Computed values

According to transition-state theory on ωB97M-V//r²SCAN+rVV10, tricarbonyl(trimethylenemethane)ruthenium adsorbed on a full inhibitor layer of aniline (bound by aniline → aniline*; 3.3 per nm²) on amorphous HfO₂ slab terminated by 6.7 F per nm² (1.19 nm² slab cell, gas phase at 10 Pa) (remark: not checked against measurements; one patch of a glass that a learned potential made; the slab has a lower form; with estimated vibrations) has a log10(θ) at adsorption-desorption equilibrium for the intact molecule, 250 °C, reactions ignored of -7.8. According to transition-state theory on optB88-vdW//r²SCAN+rVV10, MoO2Cl2 adsorbed on a full inhibitor layer of 1,2-ethanedithiol (bound by ethanedithiol → C2H5S2* + ½ H2; 3.4 per nm²), less one molecule per cell, on bare TiN(100) (1.78 nm² cell, gas at 10 Pa) (remark: not checked against measurements; the reference layer relaxed to a lower form; with estimated vibrations) has a log10(θ) at adsorption-desorption equilibrium for the intact molecule, 400 °C, reactions ignored of 0.0. At the transition-state theory on ωB97M-V//r²SCAN+rVV10 level, the reaction Ru(PhEt)(Et-chd) → Ru(PhEt)* + Et-chd (Ru(PhEt)(Et-chd) = (1-ethyl-1,4-cyclohexadiene)(ethylbenzene)ruthenium) on Si-CH₃-terminated amorphous SiO₂ (4.1 groups per nm²) (1.45 nm² slab cell, gas phase at 10 Pa) (remark: r2SCAN+rVV10 missed its lab check on sticking probabilities; a lower path may exist; an upper limit; from a constrained structure, not a true saddle; may include the release of crowding strain; one patch of a glass that a learned potential made; the slab may have a lower form; with estimated vibrations) shows an Ea(from adsorbed state, 250 °C) in the Arrhenius rate law of 2.81 eV, a log10 of the forward rate constant from the adsorbed state (s⁻¹) at 250 °C of -16.6 and a log10 of the reaction probability at 250 °C of -27.8. According to transition-state theory on HSE06-D3(BJ)//r²SCAN+rVV10, the reaction O-H* + MoCl5 → O-MoCl4* + HCl at a full inhibitor layer of butanethiol (bound by BuSH + OH* → C4H9S* + H2O; 5.8 per nm²) on hexagonal-phase La₂O₃(0001) hydroxylated to 10.0 OH groups/nm² (1.20 nm² slab cell, gas phase at 10 Pa) (remark: not checked against measurements; from a constrained structure, not a true saddle; its electronic state is in doubt; the slab has a lower form; the surface has many forms, and lower ones may exist; with estimated vibrations) has a log10 of the forward rate constant from the adsorbed state (s⁻¹) at 400 °C of -19.4. At the r²SCAN+rVV10 level, the reaction O-H* + MoCl5 → O-MoCl4* + HCl at a full inhibitor layer of FC6H4NH2 (bound by FC6H4NH2 + OH* → C6H5NF* + H2O; 3.6 per nm²) on amorphous Al₂O₃ with 7.2 OH/nm² (1.11 nm² of surface per supercell) (remark: not checked against measurements; from a constrained structure, not a true saddle; one patch of a glass that a learned potential made; the adsorbed precursor is ionized, so this holds only at about one per cell; the slab has a lower form) shows an activation energy Ea referenced to the adsorbed state of 2.02 eV. At the transition-state theory on optB88-vdW//r²SCAN+rVV10 level, MoO2Cl2 adsorbed on a full inhibitor layer of ethanol (bound by EtOH + OH* → C2H5O* + H2O; 3.4 per nm²) on amorphous MoO3 with 4.1 OH per nm² (a model of molybdenum's native oxide) (1.46 nm² cell) (remark: not checked against measurements; one patch of a glass that a learned potential made; with estimated vibrations) shows an Arrhenius activation energy of molecular desorption at 400 °C of 0.83 eV, a base-10 logarithm of the rate constant for desorption of the intact molecule in s⁻¹ at 250 °C of 10.1, a base-10 logarithm of the rate constant for desorption of the intact molecule in s⁻¹ at 400 °C of 11.9 and a base-10 logarithm of the rate constant for desorption of the intact molecule in s⁻¹ at 550 °C of 13.0. According to transition-state theory on r²SCAN+rVV10, (cyclopentadienyl)tris(dimethylamido)hafnium adsorbed on a full inhibitor layer of octylphosphonic acid (bound by OctPO3H2 → PC8H18O3* + ½ H2; 5.7 per nm²), less one molecule per cell, on Ru(0001) (clean surface) (1.57 nm² slab cell, gas phase at 10 Pa) (remark: not checked against measurements; the reference layer relaxed to a lower form; with estimated vibrations) has a log10(θ) at adsorption-desorption equilibrium for the intact molecule, 250 °C, reactions ignored of -9.0. According to rev-vdW-DF2//r²SCAN+rVV10, MoCl5 adsorbed on a full inhibitor layer of acetone (bound by acetone → C3H5O* + ½ H2; 4.7 per nm²) on W(110) (clean surface) (1.48 nm² of surface per supercell) (remark: not checked against measurements; the adsorbed precursor is ionized, so this holds only at about one per cell) has a molecular adsorption energy, E(surface + molecule) − E(surface) − E(molecule) of -1.53 eV.